SiH(NMe2)3 adsorbed on α-quartz SiO2(0001) with 9.7 geminal silanols per nm², coverage 0.70 per nm², intact by ωB97M-V//r²SCAN+rVV10 (remark: the same calculation in r2SCAN+rVV10 missed its lab check) => adsorbate binding energy E_b (more negative = stronger binding) -0.78 eV
Pca2₁ ZrO2 with 3.12% Ca on cation sites, compensated by vacancies on 1.56% of O sites, (111) film, equibiaxial strain +1%, one SQS realization (Zr31CaO63), lowest unconstrained path found for polarization switching in 32 f.u. by r²SCAN+rVV10 => transition-state cell volume normalised by the number of cation sites 34.21 Å^3, calculated E_g (at the transition state) 4.29 eV
transition state in the aqueous cleavage of the Ta-O bond of TaO(OH)2-OTaO(OH)2 (a cluster model of Ta2O5) by water, 3 further explicit waters, in pure water, hydrolysis; at this point: Ta-O breaks by B3LYP-D4/C-PCM => Ta–O distance to the leaving group 3.244 Å, imaginary frequency magnitude 63 cm⁻¹
reaction Rh(acac)3(g) + 3/2 H2(g) → Rh(s) + 3 CH3CCH(g) + 3 CH2CO(g) + 3 H2O(g), acac: acetylacetonate by optB88-vdW//rev-vdW-DF2 (remark: this method missed its lab check, putting depositions too far uphill) => reaction energy (electronic) 9.52 eV, Δ_rG at 200 °C, p_i = 1 bar for every gas 3.42 eV, Δ_rG at 300 °C, p_i = 1 bar for every gas 2.25 eV, Δ_rG at 400 °C, p_i = 1 bar for every gas 1.09 eV
protonolysis reaction MoF6(g) + CH3OH(g) → Mo(CH3O)F5(g) + HF(g) by transition-state theory with Eckart tunneling on CCSD(T)//ωB97X-D3(BJ) (remark: the same calculation in ωB97M-V missed its lab check on rates; its basis overbinds saddles with such heavy atoms, so the barrier is probably too low) => log10(k_∞/cm³ molecule⁻¹ s⁻¹) at 100 °C -19.9, log10(k_∞/cm³ molecule⁻¹ s⁻¹) at 200 °C -18.7, log10(k_∞/cm³ molecule⁻¹ s⁻¹) at 300 °C -17.9, log10(k_∞/cm³ molecule⁻¹ s⁻¹) at 400 °C -17.3
SiMe3(NMe2) adsorbed on bare RuO2(110), 0.85 intact molecules per nm² by r²SCAN+rVV10 (remark: this method missed its lab check; the slab's magnetism is unchecked; the slab's magnetism is probably much exaggerated; at best metastable, as a reacted form is lower in r2SCAN+rVV10) => adsorbate binding energy E_b (more negative = stronger binding) -1.83 eV
a Si vacancy near the interface of HfO2 on Si(001), 0.3 Å into the Si from interface 1, the upper (001) face of Si against HfO2, at a site bonded to 2 O + 2 Si by HSE06 (remark: one site in one model; one charge is only metastable; includes a wider rearrangement of the stack; not converged with the cell's size; this method missed its lab check) => (-2/-3) charge transition level above the VBM of amorphous HfO2 3.74 eV, E_c − E(-2/-3), amorphous HfO2 1.81 eV
wurtzite Al0.67Sc0.33N containing 16.7 at.% boron relative to total cations, (0001) monodomain film, in-plane biaxial strain -1%, a single quasi-random Al24Sc16B8N48 configuration by LDA (remark: not checked against measurements) => elastic constant C11 286 GPa, elastic constant C12 159 GPa, elastic constant C13 133 GPa, elastic constant C33 210 GPa, elastic constant C44 89 GPa
reaction Ti(O)H2⁺(g, rearranged) → Ti(O)H⁺(g) + H(g) by ωB97M-V//ωB97X-D3(BJ) (remark: not checked against measurements; unsure, as CCSD(T) disagrees) => dissociation energy at 0 K 3.32 eV
Hf in place of one Cu atom 3.5 Å below the Al-terminated θ-CuAl2(001) surface by r²SCAN+rVV10 on rescaled rev-vdW-DF2 geometries (remark: the same calculation in rev-vdW-DF2 missed its lab check on pure metals; a host atom moved far off its site; metastable, as a structure with a displaced host atom lies lower) => energy to replace one copper atom with hafnium using the elemental solids as reservoirs 1.79 eV
short-circuited Al(111)/wurtzite Al0.67Sc0.33N(0001)/Al(111) capacitor, 8 cation planes thick, ordered alloy with zigzag chains of the rarer cation, fcc Al strained to fit the film, abrupt single-domain model, with 2/3 N added for each outermost cation at its top interface, polarized toward the top interface by RPBE on r²SCAN+rVV10 geometries (remark: not checked against measurements; an electrode reconstructed; an electrode reconstructed in the reference capacitor; includes any change in the interface's reconstruction) => uncorrected reaction energy for N uptake by the stoichiometric interface from N2 at 0 K -1.83 eV per N added
monoclinic hafnium(IV) oxide [P21/c], Sn_Hf–Va_O center, O site with Hf coordination number 3 and average bond distance 2.08 Å, supercell moment 1 μB for charge -1, 0 μB for charge -2 by DD-r²SCAN + one-dimensional multiphonon theory with HSE06 coupling (remark: such values missed their lab check badly, and real capture can be far faster) => direct MPE electron capture cross section at 300 K (initial charge -1) 1.1e-16 cm²
Pca2₁ ZrO2 with 6.25% Sc on cation sites, compensated by vacancies on 1.56% of O sites, film orientation (111), biaxial strain +3%, one Zr30Sc2O63 SQS, switching path: uniform, via tetragonal by PBEsol (remark: the same calculation in r2SCAN+rVV10 missed its lab check; the polar phase is strongly distorted; probably an upper bound; the tetragonal structure is distorted; real films switch at far lower fields) => forward-switching intrinsic E_c, from the steepest gradient of the energy–polarization path 5.2 MV/cm, intrinsic coercive field from the maximum slope of the switching path, backward 3.0 MV/cm
4H-carborundum, Sc_Si defect, at the k site of Si, total magnetic moment 1 μ_B for q = 0 and 0 μ_B for q = -1 by HISS (remark: such values missed their lab check) => vertical optical emission energy, conduction band to defect, charge 0 before capture 2.45 eV, vertical photoionization energy for electron emission from charge state -1 3.46 eV, photon energy of vertical emission on hole capture at charge -1, if radiative 0.22 eV, vertical photoionisation energy for hole release from charge state 0 1.23 eV
(001)-oriented monoclinic HfO2 on amorphous SiO2, interstitial H (charge +1; 0.4 Å into the amorphous SiO2 from the interface; nearest its centre are H at 0.0 Å, O at 1.0 Å and O at 2.2 Å) in a stack by PBEsol on HSE06 geometries (remark: atoms' shifts narrowly missed their lab check; one small model of the interface) => defect-induced O 1s XPS binding energy shift in the initial-state approximation, averaged over 2 atoms located 3.7 Å from the center of the defect 0.38 eV, defect-induced Hf 4f BE shift in the initial-state approximation (one atom, 3.7 Å from the defect center) 0.27 eV
bare TiN(100) slab, reaction Ru(EtCp)2 → C14H17Ru* + H* (by C-H scission, on the surface's metal atoms; Ru(EtCp)2 = bis(ethylcyclopentadienyl)ruthenium) at a full inhibitor layer of hexafluoroacetylacetone (enol) (bound by Hhfac → C5HO2F6* + ½ H2; 2.8 per nm²), 1.78 nm² surface unit cell, gas-phase pressure of 10 Pa by transition-state theory on r²SCAN+rVV10 (remark: not checked against measurements; from a constrained structure, not a true saddle; its electronic state is in doubt; the final products' energy is unknown; with estimated vibrations) => log10(net TOF / s⁻¹) at 150 °C, without competing reactions -28.6, log10(net TOF / s⁻¹) at 250 °C, without competing reactions -23.3, log10(net TOF / s⁻¹) at 350 °C, without competing reactions -19.7
H2* → 2 H* on H-precovered Mo(110) (10.7 H/nm²), 1.12 nm² surface supercell by harmonic transition-state theory on rev-vdW-DF2 (remark: this method missed its lab check on clean surfaces' barriers; it may split as it lands) => log10 of the forward rate constant in s⁻¹ at 200 °C 13.0, log10 of the forward rate constant in s⁻¹ at 300 °C 13.1, log10 of the forward rate constant in s⁻¹ at 400 °C 13.1
ZnO (0001) facet (wurtzite, fluorinated, bridging F density 5.6 nm⁻²) after an areal HF uptake of 3.7 nm⁻², surface unit cell of 1.08 nm² by RPBE//r²SCAN+rVV10 (remark: a rebuilt layer, which a real surface needn't reach; the polar slab has an unscreened field) => vacuum-level shift ΔE_vac from the unmodified surface, with the slab-interior potential as reference -0.93 eV
isolated neutral Mg–Ba atom pair, energies in the center-of-mass system, collision at zero impact parameter, lowest state found by scalar-relativistic LDA (remark: not checked against measurements) => closest-approach distance at 1 eV 2.679 Å, closest-approach distance at 3 eV 2.219 Å, closest-approach distance at 10 eV 1.782 Å, closest-approach distance at 30 eV 1.436 Å, closest-approach distance at 100 eV 1.059 Å, closest-approach distance at 300 eV 0.783 Å
a-InGaZnO (In:Ga:Zn = 10:1:1), Zn atom (neighbours O at 1.90, 1.96, 2.00, 2.14 and 2.46 Å; nearest metal In at 2.90 Å), sample 1, generated by quenching, no defect introduced by LAK ΔSCF on r²SCAN geometries (remark: not checked against measurements; a learned potential made the glass) => Zn 2p core-level shift (CLS) from the mean Zn binding energy in the pristine film -0.18 eV
β-trisilicon tetranitride, Se_N defect, most favourable atomic arrangement for each defect charge by DD-r²SCAN (remark: not checked against measurements) => relaxation volume of the defect with charge -3, electron chemical potential at the VBM 4.2 Å^3, charge-state -3 relaxation volume, Fermi level pinned to the conduction band edge -2.6 Å^3, formation energy shift per percent of tensile biaxial (001) strain, q = -3, at E_F = E_V 131 meV/%, strain derivative of the defect formation energy for uniaxial stress along [100] (tensile strain positive), charge state -3, E_F at the VBM, minimum over defect orientations -8 meV/%, max. dE_f/dε over orientations (uniaxial stress ∥ [100], tensile ε > 0, q = -3, E_F = E_VBM) 80 meV/%
bare W(110) surface, reaction [C4H10O3Si]H* + MoCl5 → [C4H10O3Si]MoCl4* + HCl at a full inhibitor layer of butyltrihydroxysilane (bound by Si(nBu)(OH)3 → SiC4H11O3* + ½ H2; 5.4 per nm²), less one molecule per cell,, 1.48 nm² surface unit cell, gas-phase pressure of 10 Pa by transition-state theory on r²SCAN+rVV10 (remark: not checked against measurements; an unconfirmed saddle; each molecule is taken to wait as the bound ion; the reference layer relaxed to a lower form; with estimated vibrations) => log10 of the reaction probability at 400 °C 0.0
reaction Al(iPr-amd)* → Al* + iPr-amd* on Co(0001), iPr-amd: N,N'-diisopropylacetamidinate by harmonic transition-state theory on r²SCAN+rVV10//rev-vdW-DF2 (remark: the same calculation in rev-vdW-DF2 missed its lab check on barriers; DFT didn't follow the whole path) => log10 of the forward rate constant in s⁻¹ at 200 °C -6.4, log10 of the forward rate constant in s⁻¹ at 300 °C -3.4, log10 of the forward rate constant in s⁻¹ at 400 °C -1.3, lg(k_rev/s⁻¹) at 300 °C, site-normalised, unit coverages 7.9
fluorine interstitial defect in amorphous In-Ga-Zn oxide of metal composition In:Ga:Zn = 2:2:1, fluoride bridging three In atoms when the charge is -1, In–F bonds 2.16 Å, 2.19 Å and 2.62 Å long, E_F at the conduction band bottom, F chemical potential taken from ½F2 by r2SCAN (remark: a learned potential made the glass; not checked against measurements; one site in one model) => formation energy in charge state -1 -3.66 eV
reaction of H3O⁺(aq) with the SiCN model cluster Si(CH3)(NH2)2-NHSiH3 that hydrolyzes the Si–N bond, 3 added explicit waters, c(etchant) = 1 mol/L, along the associative path by r²SCAN-D4/SMD//B3LYP-D4 (remark: this method missed its lab check; the change with temperature is unreliable; probably overstates the barrier, as another protonated group would leave first; ωB97M-V's Si-N barriers are far below those from measured etch rates) => log10(k_Eyring/s⁻¹) per bond at 80 °C with 1 mol/L etchant 3.6, log10(k_Eyring/s⁻¹) per bond at 160 °C with 1 mol/L etchant 5.1
Sr_Hf–V_O complex at the 180° (010) domain wall in orthorhombic Pca2_1 HfO2, tetragonal mode preserved across the wall, polar layers in registry, charge state 0, defect pair at (0, 0, 0) and (0.25, -0.25, 0.25) in the nonpolar parent cell, 3-fold coordinated O site, one pair per 53 Å² of wall, wall motion with O remaining inside its cation tetrahedron by HSE06 on r²SCAN+rVV10 geometries (remark: not checked against measurements) => domain-wall motion barrier without the defect, for the same wall area 0.254 eV
a-InGaZnO4 (low density, 4.75 g/cc), Zn atom (bonded to 4 O at 1.91 to 1.99 Å), sample 3, generated by quenching, no defect introduced by r2SCAN (remark: such values missed their lab check; a learned potential made the glass; the sign means little, as η is near 1) => QCC C_Q for Zn-67 21.9 MHz, asymmetry parameter η of the electric field gradient tensor 0.91
wurtzite GaN containing 41.7 at.% indium relative to total cations, stress-free, Ga28In20N48 SQS supercell, one configuration by r²SCAN+rVV10 => volume per cation site 25.83 Å^3, ratio of lattice constants c/a 1.623, average internal parameter u 0.3775
Y_Hf–V_O complex at the 180° (010) domain wall in orthorhombic Pca2_1 HfO2, with the tetragonal pattern reversed and the polar layers in register, which is locally Pbca, charge +1, defect at (0, 0, 0) and (0.25, -0.25, -0.25) of the non-polar parent's cell, 3-fold O site, one defect per 53 Å² of wall, wall moving with oxygen staying in its cation tetrahedron by LDA on r²SCAN+rVV10 geometries (remark: not checked against measurements) => domain-wall motion barrier without the defect, for the same wall area 1.975 eV
silicon–oxygen bond rupture by the combined action of HF and H3PO4 in water for the Si(CH3)(OH)2–OSiH3 cluster representing a low-k organosilicate, with 3 extra water molecules treated explicitly, 1 mol L⁻¹ preassembled etchant, via an associative pathway by ωB97M-V/C-PCM//B3LYP-D4 (remark: this method missed its lab check) => Gibbs energy of activation at 25 °C taken as the largest increase from the reactants or any preceding minimum 84.3 kJ mol⁻¹, log10(k_Eyring/s⁻¹) per bond at 25 °C with 1 mol/L pre-associated etchant -2.0
the reaction SiHCH3* → CH3* + SiH* on Ru/Si-terminated CsCl-type RuSi(110) by rev-vdW-DF2 (remark: this method missed its lab check) => energy barrier for the surface reaction from the adsorbed initial state 1.11 eV
the aqueous cleavage of the Sn-N bond of Sn(OH)3-NHSn(OH)3 (a cluster model of the oxidised surface of a nitride of Sn) by HF, 3 further explicit waters, etchant at 1 mol/L, a path on which the metal first binds the new group by B3LYP-D4/C-PCM (remark: this method missed its lab check; the metal has fewer neighbors than in many solids, so may react far more easily than its film; the metal may hold too few waters; ωB97M-V's barriers on metals are below measured ones; forms with a further bridge, which can be much lower, were left out) => Gibbs free energy increase at 25 °C between the two points that define the ωB97M-V barrier 58.2 kJ mol⁻¹